crystal & case & theory & remark & result \\
\hline
amorphous SiO2 surface with an OH density of 4.1 nm⁻² & tetrakis(ethylmethylamido)hafnium adsorbed on a full inhibitor layer of acetic acid (bound by AcOH + OH* → C2H3O2* + H2O; 3.4 per nm²), lateral cell area 1.45 nm², under 10 Pa of gas & transition-state theory on optB88-vdW//r2SCAN+rVV10 & not checked against measurements; one patch of a glass that a learned potential made; the slab has a lower form; with estimated vibrations & log10(equilibrium coverage) of the molecularly adsorbed species at 250 °C, as a fraction of sites and with reactions neglected -9.3 \\
Ru (0001), bare & bis(ethylcyclopentadienyl)ruthenium adsorbed on a full inhibitor layer of 1,3-dimethylimidazol-2-ylidene (bound by IMe → C5H7N2* + ½ H2; 3.8 per nm²), lateral cell area 1.57 nm², under 10 Pa of gas & transition-state theory on r2SCAN+rVV10 & not checked against measurements; with estimated vibrations & log10(equilibrium coverage) of the molecularly adsorbed species at 250 °C, as a fraction of sites and with reactions neglected -8.0 \\
amorphous HfO2 with 6.7 OH per nm² & tetrakis(ethylmethylamido)hafnium adsorbed on a full inhibitor layer of butylphosphonic acid (bound by BuPO3H2 + OH* → PC4H10O3* + H2O; 3.3 per nm²), 1.19 nm² cell, gas at 10 Pa & transition-state theory on rev-vdW-DF2//r2SCAN+rVV10 & not checked against measurements; one patch of a glass that a learned potential made; with estimated vibrations & log10(equilibrium coverage) of the molecularly adsorbed species at 250 °C, as a fraction of sites and with reactions neglected -10.5 \\
bare TiN(100) & (1-ethyl-1,4-cyclohexadiene)(ethylbenzene)ruthenium adsorbed on a full inhibitor layer of butylphosphonic acid (bound by BuPO3H2 → PC4H10O3* + ½ H2; 5.6 per nm²), 1.78 nm² cell, gas at 10 Pa & transition-state theory on r2SCAN+rVV10 & not checked against measurements; its electronic state is in doubt; with estimated vibrations & log10(equilibrium coverage) of the molecularly adsorbed species at 250 °C, as a fraction of sites and with reactions neglected -11.1 \\
Mo (110), bare & Mo(CO)6 adsorbed on a full inhibitor layer of butanal (bound by butanal → C4H7O* + ½ H2; 5.9 per nm²), less one molecule per cell,, lateral cell area 1.54 nm², under 10 Pa of gas & transition-state theory on r2SCAN+rVV10 & not checked against measurements; with estimated vibrations & log10(equilibrium coverage) of the molecularly adsorbed species at 250 °C, as a fraction of sites and with reactions neglected -9.1 \\
W (110), bare & tetrakis(dimethylamido)hafnium adsorbed on a full inhibitor layer of acetic acid (bound by AcOH → C2H3O2* + ½ H2; 7.4 per nm²), less one molecule per cell,, lateral cell area 1.48 nm², under 10 Pa of gas & transition-state theory on optB88-vdW//r2SCAN+rVV10 & not checked against measurements; with estimated vibrations & log10(equilibrium coverage) of the molecularly adsorbed species at 250 °C, as a fraction of sites and with reactions neglected -9.3 \\
amorphous Si3N4 with 4.3×10¹⁴ cm⁻² NH2 and 4.3×10¹⁴ cm⁻² NH & SiH2I2 adsorbed, lateral cell area 1.16 nm², under 10 Pa of gas & transition-state theory on HSE06-D3(BJ)//r2SCAN+rVV10 & not checked against measurements; one patch of a glass that a learned potential made; the adsorbed molecule has a nearly broken bond; the slab has a lower form & log10(equilibrium coverage) of the molecularly adsorbed species at 250 °C, as a fraction of sites and with reactions neglected -1.9 \\
Cu (111), bare & tetrakis(dimethylamido)hafnium adsorbed on a full inhibitor layer of 1-hexyne (bound by BuCCH → C6H9* + ½ H2; 6.1 per nm²), lateral cell area 1.48 nm², under 10 Pa of gas & transition-state theory on r2SCAN+rVV10 & not checked against measurements; with estimated vibrations & log10(equilibrium coverage) of the molecularly adsorbed species at 250 °C, as a fraction of sites and with reactions neglected -11.6 \\
amorphous Al2O3 surface with an OH density of 7.2 nm⁻² & MoO2Br2 adsorbed on a full inhibitor layer of bis(dimethylamino)dimethylsilane (bound by SiMe2(NMe2)2 + H* → SiC4H12N* + C2H7N; 1.8 per nm²), lateral cell area 1.11 nm², under 10 Pa of gas & transition-state theory on rev-vdW-DF2//r2SCAN+rVV10 & not checked against measurements; one patch of a glass that a learned potential made; the slab has a lower form; with estimated vibrations & log10(equilibrium coverage) of the molecularly adsorbed species at 400 °C, as a fraction of sites and with reactions neglected -6.3 \\
bare C54 TiSi2(001) surface & tricarbonyl(trimethylenemethane)ruthenium adsorbed on a full inhibitor layer of aniline (bound by aniline → C6H6N* + H*; 4.5 per nm²), lateral cell area 1.57 nm², under 10 Pa of gas & transition-state theory on r2SCAN+rVV10 & not checked against measurements; the slab has a lower form; with estimated vibrations & log10(equilibrium coverage) of the molecularly adsorbed species at 250 °C, as a fraction of sites and with reactions neglected -10.4 \\
disordered RuO2 layer on Ru(0001), with 3.8 OH per nm² (a model of ruthenium's native oxide) & pyridine adsorbed, 1.57 nm² cell, gas at 10 Pa & transition-state theory on r2SCAN+rVV10 & not checked against measurements; includes a rearrangement of the surface; one patch of a glass that a learned potential made & log10(equilibrium coverage) of the molecularly adsorbed species at 250 °C, as a fraction of sites and with reactions neglected 0.0 \\
Cu2O(100) with bridging OH at an areal density of 5.6/nm², standing in for copper's native oxide & bis(ethylcyclopentadienyl)ruthenium adsorbed on a full inhibitor layer of aniline (bound by aniline + OH* → C6H6N* + H2O; 4.2 per nm²), less one molecule per cell,, lateral cell area 1.43 nm², under 10 Pa of gas & transition-state theory on rev-vdW-DF2//r2SCAN+rVV10 & not checked against measurements; with estimated vibrations & log10(equilibrium coverage) of the molecularly adsorbed species at 250 °C, as a fraction of sites and with reactions neglected -8.6 \\
amorphous TiO2 with 4.1 OH per nm² & H2O adsorbed on a full inhibitor layer of 3-hexyne (bound by hexyne + H* → C6H11*; 2.7 per nm²), 1.46 nm² cell, gas at 10 Pa & transition-state theory on r2SCAN+rVV10 & this method missed its lab check on layers' densities and losses; one patch of a glass that a learned potential made & log10(equilibrium coverage) of the molecularly adsorbed species at 250 °C, as a fraction of sites and with reactions neglected -4.0 \\
amorphous Ta2O5 surface with an OH density of 4.7 nm⁻² & tricarbonyl(trimethylenemethane)ruthenium adsorbed on a full inhibitor layer of trimethoxy(propyl)silane (bound by Si(nPr)(OMe)3 + H* → SiC5H13O2* + CH4O; 1.6 per nm²), less one molecule per cell,, lateral cell area 1.27 nm², under 10 Pa of gas & transition-state theory on r2SCAN+rVV10 & not checked against measurements; one patch of a glass that a learned potential made; the slab has a lower form; with estimated vibrations & log10(equilibrium coverage) of the molecularly adsorbed species at 250 °C, as a fraction of sites and with reactions neglected -7.6 \\
amorphous Si2N2O with 1.7 NH2, 3.4 OH and 3.4 NH per nm² & AsH3 adsorbed, 1.18 nm² cell, gas at 10 Pa & transition-state theory on optB88-vdW//r2SCAN+rVV10 & not checked against measurements; one patch of a glass that a learned potential made; the slab has a lower form & log10(equilibrium coverage) of the molecularly adsorbed species at 250 °C, as a fraction of sites and with reactions neglected -8.0 \\
(110)-oriented silicon terminated with one hydrogen per topmost surface atom & PH3 adsorbed, lateral cell area 1.25 nm², under 10 Pa of gas & transition-state theory on rev-vdW-DF2//r2SCAN+rVV10 & not checked against measurements & log10(equilibrium coverage) of the molecularly adsorbed species at 250 °C, as a fraction of sites and with reactions neglected -8.4 \\
Ge(100)-2×1:H, with a single H on every dimer atom & BCl3 adsorbed, lateral cell area 1.28 nm², under 10 Pa of gas & transition-state theory on HSE06-D3(BJ)//r2SCAN+rVV10 & not checked against measurements & log10(equilibrium coverage) of the molecularly adsorbed species at 250 °C, as a fraction of sites and with reactions neglected -8.9 \\